First-principles data

r²SCAN+D3(BJ) predicts that Mg6Cd15Sb2Te19 (space group Cm) (two solute atoms near each other) (remark: doubtful: it includes the strain energy of another functional's geometry) has a defect–defect interaction energy (negative if attractive) of -0.554 eV.